We ran optB88-vdW on rev-vdW-DF2 geometries on an ordered monolayer of the sulfonic acid C8H18O3S (R-SO3H → RSO3* + ½ H2, R = octyl) on clean Ta(110) (coverage 5.21 molecules nm⁻², 2 per surface cell) (remark: not checked against measurements; noisy by about 0.05 eV) and found that its substrate workfunction (WF) before SAM deposition is 4.99 eV.

We ran harmonic transition-state theory on rev-vdW-DF2 on cleavage of NbI5* into NbI4* + I* on a NbSi2(10-12) slab terminated by Si and pre-covered by 6.5 CH3 per nm² (cell cross-section 1.53 nm^2) (remark: this method missed its lab check on clean surfaces' barriers; the barrier may be far too high, as the path may not begin at the reactant's lowest pose; the surface itself rearranges; the layer rearranges into a higher form than its reference, and a lower one may exist; may include a further rebuilding of the surface; may be too fast, as any rise to the separated fragments isn't counted) and found that its log10 of the probability of reaction per impinging gas molecule at 300 °C, provided the layer does not block it is -14.1.

When the gas-phase reaction [InMe2Cl]2 → 2 InMe2Cl is calculated with a collision-limit estimate on ωB97M-V//PBE0-D3(BJ) (remark: not checked against measurements), the upper-bound log10 k(p→∞) at 200 °C, with k in s⁻¹ is 3.9, the upper-bound log10 k(p→∞) at 300 °C, with k in s⁻¹ is 6.5 and the upper-bound log10 k(p→∞) at 400 °C, with k in s⁻¹ is 8.3.

We ran HSE06 hybrid DFT on a complex of a Ge atom occupying a Zr lattice site and a Mg atom occupying a Zr lattice site in monoclinic zirconia (charge -1, spin 1/2, about C1 symmetry, nucleus: O with 1 Ge at 1.85 Å and 1 Zr at 2.16 Å, with the most spin) (remark: this charge is never the stable one) and found that its isotropic ¹⁷O hyperfine constant A_iso is -54.5 MHz, its electron–nuclear dipolar coupling constant T for ¹⁷O (A∥ = A_iso + 2T) is -94.8 MHz, its quadrupolar coupling constant χ of oxygen-17 is 9.26 MHz, its asymmetry parameter η is 0.75, its ∫(ρ↑ − ρ↓) dV over the atom's Voronoi cell is 0.594 electrons and its s-orbital spin population in the atom's PAW sphere is 0.011 electrons.

We ran transition-state theory on r2SCAN+rVV10 on the reaction SnCl2(g) + H* → SnHCl2* (insertion in a surface bond) at a surface Sn atom next to Ge on H/Ge(001)-(2×1) (periodic surface cell, 2.56 nm²) (remark: not checked against measurements) and found that its log10 r (r in s⁻¹ per free site), from the gas phase at 1 Torr and 300 °C is -2.6, its log10 r (r in s⁻¹ per free site), from the gas phase at 1 Torr and 400 °C is -2.0, its log10 r (r in s⁻¹ per free site), from the gas phase at 1 Torr and 500 °C is -1.6, its log10(k/s⁻¹) from the adsorbed state at 300 °C is 2.3, its log10(k/s⁻¹) from the adsorbed state at 400 °C is 3.8 and its log10(k/s⁻¹) from the adsorbed state at 500 °C is 5.0.

We ran CCSD(T)//ωB97X-D3(BJ) on the homogeneous gas-phase protolytic reaction between NbCl4I and HI producing NbCl3I2 and HCl (remark: the same calculation in ωB97M-V missed its lab check on transition metals' reaction enthalpies) and found that its reaction enthalpy ΔH_r (298 K) is -1.4 kJ/mol.

When the band of the antisymmetric Hf-O stretch of OH bonded to two Hf (the higher in wavenumber of 2 such; one mode per cell) at the reacting site after the step O-HfCl3* + H2O → O-HfCl2(OH)* + HCl (earlier: HfCl4 binds at O-H and loses Cl as HCl) on amorphous HfO2 with 6.7 OH per nm² (1.2 nm² cell) is calculated with rev-vdW-DF2 (remark: such values missed their lab check in r2SCAN+rVV10; one small patch, and a learned potential made the glass; the product may have lower forms; less sure, as it couples to atoms that were held), the harmonic frequency ω is 594 cm-1.

When a complex of a Cl atom occupying a C lattice site and N at an interstitial site in 4H-silicon carbide (4H polytype, charge -1, spin 1/2, on the hexagonal site of C, about Cs symmetry, nucleus: Si with 3 C at 1.90 Å, 1 Cl at 1.94 Å and 3 Si at 2.51 Å, with the most spin) is calculated with DD-PBE0 on HSE06 geometries (remark: the isotropic part lacks core polarization), the isotropic hyperfine constant a(²⁹Si) is -362 MHz and the anisotropic ²⁹Si hyperfine constant b (A∥ = a + 2b) is -27.7 MHz.

When an isolated Cr adatom at the B-type step (triangular microfacet) on Cu(111) is calculated with transition-state theory on r2SCAN+rVV10 (remark: this method missed its lab check on barriers), the single-path hop rate of a step-attached adatom along the step foot at 25 °C is 7.7e+08 s⁻¹, the single-path hop rate of a step-attached adatom along the step foot at 100 °C is 3.8e+09 s⁻¹, the single-path hop rate of a step-attached adatom along the step foot at 250 °C is 2.3e+10 s⁻¹ and the single-path hop rate of a step-attached adatom along the step foot at 400 °C is 6.3e+10 s⁻¹.

When the polar Pca2₁ phase of Hf0.5Zr0.5O2 with 3.12 cat.% Ba and compensating vacancies on 1.56% of O sites ((001) epitaxial film, biaxial strain of -2%, alloy modelled by one Zr16Hf15BaO63 SQS, spatially uniform switching where the spacer layers turn polar and the polar layers turn into spacers) is calculated with DFT-LDA (remark: not checked against measurements), the activation barrier for ferroelectric switching is 71.0 meV per formula unit, the E_reversed − E_initial (dopants fixed in place) is 38.1 meV per formula unit and the half the switched polarization along c is 57.0 μC/cm2.

When the aqueous conversion of [Ce(C3H6NO3)(H2O)6]²⁺ (capped square antiprismatic, doublet, ligand bound by 1 alcohol OH, 1 amine N and 1 carboxyl O, protonated at coordinated alcohol O) to [Ce(C3H6NO3)(H2O)7]²⁺ (tricapped trigonal prismatic, doublet, ligand bound by 1 amine N and 1 carboxyl O, protonated at alcohol O) (balanced by liquid water; ligand, in any protonation state: L-serinate) is calculated with PBE0-D3(BJ)/SMD//B3LYP-D4 with no outer waters (remark: not checked against measurements), the ΔG°(25 °C) is 21.9 kJ/mol.

When the intermediate in the aqueous cleavage of the Si-O bond of SiF-O at a corner of the cube Si8O12, whose other corners bear H (a cluster model of SiO2) by F⁻ (3 further explicit waters, etchant at 1 mol/L, associative path; at this point: adduct) is calculated with ωB97M-V/SMD//B3LYP-D4, the WBI(Si–O_leaving) is 0.66, the IAO net charge q(Si) of the central atom is 1.96 e and the charge of the departing O atom in the intrinsic atomic orbital basis is -1.01 e.

We ran r2SCAN meta-GGA on zinc blende GaN with Zn on 4.17% of the cation sites and Sn on 4.17% of the cation sites (stress-free, one quasi-random Ga44Zn2Sn2N48 cell) (remark: not checked against measurements) and found that its energy relative to the wurtzite phase is 20.9 meV per formula unit.

We ran r2SCAN+rVV10 on a shorted capacitor of polar (Pca21) Hf0.5Zr0.5O2 (111) between Ir(111) electrodes (6 cation planes thick, ordered alloy, fcc Ir strained to fit the film, abrupt single-domain model, polarization counted from cubic fluorite, polarized from bottom to top, with one O vacancy just under cation plane 3 from the bottom (by its place in the cubic fluorite), on a site that is fourfold in the bulk, one per 45 Å², neutral cell, planes counted from the interface that the polarization points away from) (remark: not checked against measurements) and found that its average Bader charge of the cations in cation plane 1 is 2.57 e, its average Bader charge of the cations in cation plane 2 is 2.66 e, its average Bader charge of the cations in cation plane 3 is 2.65 e, its average Bader charge of the cations in cation plane 4 is 2.66 e, its average Bader charge of the cations in cation plane 5 is 2.67 e and its average Bader charge of the cations in cation plane 6 is 2.53 e.

We ran transition-state theory with Eckart tunneling on r2SCAN-D4//ωB97X-D3(BJ) on the gas-phase reaction Ir(Me-amd)(CO)2 + CH4 → IrH(Me-amd)(CH3)(CO)2 (Me-amd: N,N'-dimethylacetamidinate) (remark: the same calculation in ωB97M-V missed its lab check on rates; may be far slower at low pressure) and found that its decadic logarithm of the reaction rate constant in cm³ per molecule per second at 100 °C in the high-pressure limit is -32.6, its decadic logarithm of the reaction rate constant in cm³ per molecule per second at 200 °C in the high-pressure limit is -28.4, its decadic logarithm of the reaction rate constant in cm³ per molecule per second at 300 °C in the high-pressure limit is -25.6 and its decadic logarithm of the reaction rate constant in cm³ per molecule per second at 400 °C in the high-pressure limit is -23.6.

When an O atom (bonded to 1 O at 1.44 Å and 2 Ga at 1.93 to 2.11 Å; 4.2 Å from the defect's centre; 5.7 Å into the amorphous InGaZnO4 from the other interface) at interstitial O (charge 0; 6.2 Å into the amorphous InGaZnO4 from the interface) in a stack of amorphous SiO2 on amorphous InGaZnO4 is calculated with r2SCAN ΔSCF on HSE06 geometries (remark: atoms' shifts narrowly missed their lab check; one small model of the interface; includes a wider rearrangement of the stack; atoms move off their sites), the XPS binding-energy shift of O 1s from the same atom's defect-free value is 2.46 eV.

When the reaction TiCpCl3* → Ti(cyclo[CCHCHCHCH])Cl3* + H* on Si-terminated C54-TiSi2(111) precovered with 3.7 N(CH3)2 per nm² (cell cross-section 1.36 nm^2) is calculated with harmonic transition-state theory on optB88-vdW//rev-vdW-DF2 (remark: the same calculation in rev-vdW-DF2 missed its lab check on clean surfaces' barriers; the layer rearranges into a higher form than its reference, and a lower one may exist; may be too fast, as any rise to the separated fragments isn't counted), the log₁₀ of the forward rate constant k_f (s⁻¹) at 200 °C is -7.9, the log₁₀ of the forward rate constant k_f (s⁻¹) at 300 °C is -4.4, the log₁₀ of the forward rate constant k_f (s⁻¹) at 400 °C is -2.0 and the log10 of the probability of reaction per impinging gas molecule at 300 °C, provided the layer does not block it is -14.0.

We ran HSE06 hybrid DFT on a complex of a S atom occupying an O lattice site and a vacancy on the O sublattice in zincite (zinc oxide) (charge +1, spin 1/2, about Cs symmetry, nucleus: O with 4 Zn at 1.93 to 2.00 Å, 1.93 Å from the atom with the most spin, mean of 2 alike) (remark: this charge is never the stable one) and found that its isotropic ¹⁷O hyperfine constant A_iso is -13.0 MHz, its electron–nuclear dipolar coupling constant T for ¹⁷O (A∥ = A_iso + 2T) is -4.29 MHz, its quadrupolar coupling constant χ of oxygen-17 is -1.48 MHz, its asymmetry parameter η is 0.73, its ∫(ρ↑ − ρ↓) dV over the atom's Voronoi cell is 0.025 electrons and its s-orbital spin population in the atom's PAW sphere is 0.002 electrons.

We ran HSE06 hybrid DFT on a complex of an O atom occupying a N lattice site and a Si atom occupying an Al lattice site in wurtzite aluminum nitride (space group P6_3mc, No. 186) (charge state -1, total spin 1/2, point group approx. Cs) and found that its total net spin on aluminum atoms is 0.42 electrons, its total net spin on nitrogen atoms is 0.30 electrons, its total net spin on oxygen atoms is 0.02 electrons and its total net spin on silicon atoms is 0.26 electrons.

When F diffusion along the coincidence interface of Rh(111) with bcc Ta(110) (6:5 coincidence cell, rotation angle 19.5°, Ta strained by -0.4% and -2.4%) is calculated with RPBE (remark: the same calculation in r2SCAN missed its lab check; an idealized interface; metastable, as the host can rebuild around the defect), the substitutional fluorine–rhodium vacancy pair energy relative to the most stable fluorine state there is 0.59 eV.

When a complex of a Cl atom occupying an O lattice site and a La atom occupying an Al lattice site in corundum (alumina) (charge 0, spin 1/2, about C1 symmetry, nucleus: La with 8 O at 2.16 to 2.81 Å and 1 Cl at 2.61 Å, part of the defect and with the most spin) is calculated with DD-PBE0 on HSE06 geometries (remark: this charge is never the stable one), the ∫(ρ↑ − ρ↓) dV over the atom's Voronoi cell is 0.310 electrons.

When *CH3C(CH)(CH3)NH2 + *O → *CH3C(C)(CH3)NH2 + *OH on W(110) is calculated with harmonic transition-state theory on optB88-vdW//rev-vdW-DF2 (remark: the same calculation in rev-vdW-DF2 missed its lab check on barriers), the log10 of the forward rate coefficient in s⁻¹ per surface site at 200 °C, for unit coverages of the reactants is -0.6, the log10 of the forward rate coefficient in s⁻¹ per surface site at 300 °C, for unit coverages of the reactants is 1.9, the log10 of the forward rate coefficient in s⁻¹ per surface site at 400 °C, for unit coverages of the reactants is 3.6 and the log10 of the backward rate constant in site⁻¹ s⁻¹ at 300 °C and unit coverages is 7.0.

When HfO2 in the tetragonal P42/nmc structure with Mg replacing 6.25% of the cations, charge-balanced by vacancies on 3.12% of the O sites (in-plane lattice fixed to the polar phase's (111) plane at -2% biaxial strain, most stable orientation of this phase, one Hf30Mg2O62 special quasirandom structure) is calculated with r2SCAN+rVV10 (remark: the tetragonal cell is distorted, and is tetragonal only on average), the mass density is 9.941 g cm⁻³ and the effective polar phonon wavenumber is 233 cm-1.

When a free-standing 1.49 nm diameter [100] nanowire of Al3Hf (space group I4/mmm) (D022 structure, 40 atoms per repeat, as Al30Hf10, 300 K, current along the wire) is calculated with PBEsol on rescaled r2SCAN geometries (remark: not checked against measurements; partly reconstructed from the ideal cut; functionals differ widely on its moments), the ballistic conductance at -0.2 eV relative to the Fermi level is 6.75 G₀, the ballistic conductance at -0.1 eV relative to the Fermi level is 6.01 G₀, the ballistic conductance at +0.1 eV relative to the Fermi level is 6.96 G₀ and the ballistic conductance at +0.2 eV relative to the Fermi level is 7.36 G₀.

We ran rev-vdW-DF2//r2SCAN+rVV10 on the reaction Pd* + Cl* + Hhfac(g) → Pd(hfac)* + HCl(g) at a top Pd atom (originally bonded to 4 Cl) on α-PdCl2(110) (1.55 nm^2 surface supercell) (remark: not checked against measurements) and found that its reaction energy of ligand uptake is 1.18 eV.

We ran rev-vdW-DF2 on an ordered monolayer of the carboxylic acid C12H22O2 (R-COOH → RCOO* + ½ H2, R = undec-10-enyl) on clean Ir(111) (coverage 3.93 molecules nm⁻², 1 per surface cell) (remark: this kind of calculation missed its lab check; such changes were mostly too negative) and found that its work-function modification Δϕ due to the coating is -1.79 eV.

When the reaction O-Si(NMe2)3* + H2O → O-Si(NMe2)2(OH)* + HNMe2 (co-reactant's ligand exchange; following O-H* + Si(NMe2)4 → O-Si(NMe2)3* + HNMe2; the grafted Si is bonded to one O of the surface) on α-cristobalite SiO2(101) with 4.9 single silanols per nm² (1.63 nm² cell) is calculated with transition-state theory on HSE06-D3(BJ)//r2SCAN+rVV10 (remark: r2SCAN+rVV10 missed its lab check on barriers), the log10(k/s⁻¹) from the adsorbed state at 300 °C is 0.3 and the log10(k/s⁻¹) from the adsorbed state at 400 °C is 2.0.

We ran LAK on r2SCAN geometries on an In atom (bonded to 5 O at 2.08 to 2.19 Å) in amorphous In-Ga-Zn oxide (In:Ga:Zn = 2:1:2) (defect-free, quenched sample 6) (remark: such values missed their lab check, which had only other elements; a learned potential made the glass) and found that its ¹¹⁵In quadrupole coupling C_Q (eQV_zz/h) is -54 MHz.

We ran RPBE on a Si dangling bond (backed by three Si, a model of the Pb1 centre) near the interface of SiO2 on Si(001) (model 2) (1.1 Å into the Si from interface 2, total charge 0, reaction: Si• + HF → Si-F + H) (remark: one path at one site in one model; the released atom ends up bonded, not free; an end point may not be fully relaxed; the products have a lower arrangement; not checked against measurements) and found that its E_a,rev is 1.28 eV and its energy of reaction (final minus initial state) is -0.15 eV.

When gaseous Cu(acac)(PMe3) (name: (acetylacetonato)(trimethylphosphine)copper) is calculated with binary-encounter-Bethe (BEB) theory on G0W0 levels//ωB97X-D3(BJ) (remark: not checked against measurements), the total ionization cross section at an incident electron energy of 50 eV is 31.4 Å², the total ionization cross section at an incident electron energy of 70 eV is 33.7 Å², the total ionization cross section at an incident electron energy of 100 eV is 33.4 Å², the total ionization cross section at an incident electron energy of 200 eV is 27.7 Å², the total ionization cross section at an incident electron energy of 500 eV is 17.1 Å² and the total ionization cross section at an incident electron energy of 1000 eV is 10.6 Å².

We ran vdW-DF2 on DMAS/bare IrO2(110) (coverage 0.83 per nm², reacted: split into SiC2H7N (on Ir and O), H (on O) and H (on Ir), 2 Si-H bonds opened) (remark: the same calculation in r2SCAN+rVV10 missed its lab check; the thin slab distorts; other products may be lower) and found that its reactive adsorption energy relative to the gas-phase molecule (negative = exothermic) is -5.04 eV.

When a Zn atom (neighbours O at 1.89, 1.94, 1.97 and 2.09 Å; nearest metal Zn at 2.90 Å; 3.49 Å from the defect) at an O vacancy (charge +2; the missing O was bonded to 1 Ga and 3 Zn; nearest metals Ga at 2.1 Å, Zn at 2.7 Å, Zn at 2.8 Å, Zn at 2.9 Å and Ga at 3.2 Å) in amorphous gallium-zinc oxide (1:1 Ga:Zn) is calculated with r2SCAN ΔSCF (remark: not checked against measurements; a learned potential made the glass; includes a lasting rearrangement of the glass; without the cell's charged background, about 0.2 eV higher per unit of positive charge), the Zn 2p core-level binding energy shift relative to the Zn average in the defect-free film is -0.25 eV.